Relaxed structures from a DFT study of the reaction Te(C2H5)2(g) → TeC2H5* + C2H5* (dissociative adsorption) at the two atoms of one dimer (bare As and bare As) on clean GaAs(001)-c(4×4)β

They can include metastable forms and reference structures, such as a clean host or a free molecule. Learned potentials proposed many of the starting structures, and made any amorphous part.

A slab (As38C4Ga24H22Te), relaxed in r2SCAN+rVV10 with the first 28 atoms held:
89
Lattice="11.2954 0 0 0 11.2954 0 0 0 30" pbc="T T F"
H 0.589 0.589 6
H 6.237 0.589 6
H 2.235 2.235 6
H 7.882 2.235 6
H 5.058 5.058 6
H 10.706 5.058 6
H 0.589 6.237 6
H 6.237 6.237 6
H 2.235 7.882 6
H 7.882 7.882 6
H 5.058 10.706 6
H 10.706 10.706 6
As 1.412 1.412 6.994
As 7.06 1.412 6.994
As 4.236 4.236 6.994
As 9.883 4.236 6.994
As 1.412 7.06 6.994
As 7.06 7.06 6.994
As 4.236 9.883 6.994
As 9.883 9.883 6.994
Ga 2.824 0 8.406
Ga 8.472 0 8.406
Ga 0 2.824 8.406
Ga 5.648 2.824 8.406
Ga 2.824 5.648 8.406
Ga 8.472 5.648 8.406
Ga 0 8.472 8.406
Ga 5.648 8.472 8.406
As 9.879 1.429 9.822
As 4.218 1.474 9.818
As 1.472 4.219 9.82
As 7.091 4.202 9.813
As 4.202 7.09 9.816
As 9.895 7.108 9.816
As 1.426 9.879 9.817
As 7.111 9.891 9.817
Ga 5.684 0.06 11.176
Ga 5.615 5.61 11.177
Ga 0.059 5.682 11.185
Ga 8.627 8.62 11.248
Ga 0.044 0.04 11.25
Ga 2.892 2.893 11.311
Ga 8.549 2.88 11.254
Ga 2.867 8.545 11.251
As 7.114 7.1 12.396
As 7.103 1.457 12.644
As 10.017 4.241 12.607
As 4.231 10.019 12.588
As 1.456 1.455 12.66
As 1.451 7.102 12.658
As 4.269 4.271 12.797
As 9.986 9.98 12.808
Ga 5.709 8.518 13.724
Ga 8.525 5.721 13.765
Ga 2.867 0.076 14.127
Ga 0.072 2.856 14.131
Ga 8.606 0.254 14.165
Ga 5.603 2.671 14.162
Ga 2.666 5.597 14.171
Ga 0.261 8.616 14.183
As 7.172 4.399 15.274
As 9.809 7.058 15.333
As 4.414 7.171 15.263
As 7.06 9.806 15.254
As 4.197 1.397 15.714
As 10.013 1.545 15.707
As 1.391 4.185 15.719
As 1.572 10.019 15.716
As 6.185 6.18 16.721
As 8.899 3.47 16.795
As 10.742 5.286 16.807
As 7.993 8.013 16.763
As 3.526 8.919 16.778
As 5.337 10.755 16.76
H 10.142 9.933 17.627
H 0.958 7.666 17.891
H 8.799 0.483 18.647
C 10.106 10.071 18.709
H 7.948 10.255 18.886
C 0.985 7.799 18.974
H 11.013 10.597 19.008
C 8.854 10.806 19.146
H 1.501 8.735 19.191
H 2.659 6.49 19.306
H 1.097 5.69 19.466
Te 10.239 8.105 19.611
C 1.635 6.618 19.668
H 8.845 10.977 20.223
H 1.672 6.762 20.748

A slab (As38C4Ga24H22Te), relaxed in r2SCAN+rVV10 with the first 28 atoms held:
89
Lattice="11.2954 0 0 0 11.2954 0 0 0 30" pbc="T T F"
H 0.589 0.589 6
H 6.237 0.589 6
H 2.235 2.235 6
H 7.882 2.235 6
H 5.058 5.058 6
H 10.706 5.058 6
H 0.589 6.237 6
H 6.237 6.237 6
H 2.235 7.882 6
H 7.882 7.882 6
H 5.058 10.706 6
H 10.706 10.706 6
As 1.412 1.412 6.994
As 7.06 1.412 6.994
As 4.236 4.236 6.994
As 9.883 4.236 6.994
As 1.412 7.06 6.994
As 7.06 7.06 6.994
As 4.236 9.883 6.994
As 9.883 9.883 6.994
Ga 2.824 0 8.406
Ga 8.472 0 8.406
Ga 0 2.824 8.406
Ga 5.648 2.824 8.406
Ga 2.824 5.648 8.406
Ga 8.472 5.648 8.406
Ga 0 8.472 8.406
Ga 5.648 8.472 8.406
As 9.879 1.429 9.823
As 4.218 1.473 9.817
As 1.472 4.22 9.821
As 7.091 4.203 9.811
As 4.203 7.09 9.817
As 9.894 7.109 9.816
As 1.426 9.877 9.816
As 7.111 9.891 9.818
Ga 0.043 0.037 11.247
Ga 5.682 0.059 11.178
Ga 5.618 5.611 11.177
Ga 0.059 5.684 11.184
Ga 2.893 2.892 11.309
Ga 8.548 2.882 11.254
Ga 2.867 8.545 11.252
Ga 8.625 8.62 11.25
As 7.112 7.1 12.401
As 7.102 1.459 12.642
As 10.013 4.246 12.605
As 4.23 10.017 12.591
As 1.458 1.45 12.653
As 1.45 7.103 12.659
As 4.274 4.27 12.793
As 9.985 9.98 12.808
Ga 5.709 8.518 13.733
Ga 8.524 5.723 13.773
Ga 2.865 0.076 14.128
Ga 0.07 2.852 14.116
Ga 8.602 0.255 14.163
Ga 5.602 2.669 14.164
Ga 2.674 5.596 14.164
Ga 0.257 8.615 14.186
As 7.172 4.396 15.279
As 9.807 7.058 15.345
As 4.415 7.169 15.275
As 7.063 9.807 15.257
As 4.195 1.395 15.718
As 10.017 1.546 15.698
As 1.403 4.17 15.696
As 1.567 10.019 15.719
As 6.185 6.172 16.732
As 8.906 3.467 16.794
As 10.76 5.271 16.789
As 7.992 8.011 16.782
As 3.517 8.921 16.786
As 5.34 10.753 16.763
H 9.69 10.063 17.765
H 0.884 7.92 18.069
C 10.048 10.38 18.748
H 11.137 10.403 18.701
H 9.706 0.112 18.904
H 1.436 5.647 19.08
C 0.834 7.734 19.144
H 2.758 6.793 19.281
C 1.724 6.581 19.566
Te 10.045 7.384 19.625
H 1.094 8.656 19.663
H 8.444 9.479 19.9
C 9.535 9.483 19.857
H 1.69 6.425 20.644
H 9.912 9.786 20.834

A slab (As38C4Ga24H22Te), relaxed in r2SCAN+rVV10 with the first 28 atoms held:
89
Lattice="11.2954 0 0 0 11.2954 0 0 0 30" pbc="T T F"
H 0.589 0.589 6
H 6.237 0.589 6
H 2.235 2.235 6
H 7.882 2.235 6
H 5.058 5.058 6
H 10.706 5.058 6
H 0.589 6.237 6
H 6.237 6.237 6
H 2.235 7.882 6
H 7.882 7.882 6
H 5.058 10.706 6
H 10.706 10.706 6
As 1.412 1.412 6.994
As 7.06 1.412 6.994
As 4.236 4.236 6.994
As 9.883 4.236 6.994
As 1.412 7.06 6.994
As 7.06 7.06 6.994
As 4.236 9.883 6.994
As 9.883 9.883 6.994
Ga 2.824 0 8.406
Ga 8.472 0 8.406
Ga 0 2.824 8.406
Ga 5.648 2.824 8.406
Ga 2.824 5.648 8.406
Ga 8.472 5.648 8.406
Ga 0 8.472 8.406
Ga 5.648 8.472 8.406
As 9.877 1.426 9.814
As 4.22 1.472 9.822
As 1.473 4.219 9.818
As 7.09 4.203 9.816
As 4.203 7.092 9.809
As 9.893 7.11 9.819
As 1.429 9.878 9.822
As 7.109 9.894 9.818
Ga 0.038 0.043 11.246
Ga 5.684 0.06 11.187
Ga 8.547 2.867 11.249
Ga 5.612 5.62 11.175
Ga 0.062 5.682 11.182
Ga 2.891 2.894 11.311
Ga 2.882 8.547 11.252
Ga 8.622 8.625 11.251
As 7.101 7.112 12.401
As 10.018 4.227 12.591
As 1.464 7.102 12.647
As 4.242 10.013 12.605
As 1.449 1.457 12.654
As 7.104 1.456 12.659
As 4.269 4.28 12.793
As 9.984 9.985 12.809
Ga 8.517 5.703 13.73
Ga 5.719 8.523 13.769
Ga 2.849 0.072 14.119
Ga 0.073 2.861 14.132
Ga 8.614 0.258 14.183
Ga 5.595 2.682 14.161
Ga 2.671 5.601 14.172
Ga 0.264 8.608 14.165
As 9.819 7.052 15.248
As 7.171 4.422 15.283
As 4.41 7.177 15.297
As 7.06 9.814 15.324
As 4.174 1.404 15.684
As 10.015 1.562 15.722
As 1.391 4.192 15.724
As 1.555 10.013 15.713
As 6.202 6.206 16.748
As 8.034 7.998 16.75
As 8.91 3.504 16.795
As 10.747 5.331 16.772
As 3.49 8.918 16.808
As 5.29 10.777 16.79
H 7.865 0.237 18.119
H 9.17 10.347 18.237
C 8.454 10.931 18.817
H 9.821 1.194 19.365
Te 7.072 9.48 19.633
H 5.734 0.493 19.677
H 3.904 10.067 19.784
C 9.143 0.493 19.86
H 8.429 1.079 20.439
C 5.75 11.001 20.433
H 9.727 11.181 20.553
C 4.365 10.444 20.699
H 3.716 11.222 21.107
H 6.216 0.091 21.339
H 4.392 9.625 21.42
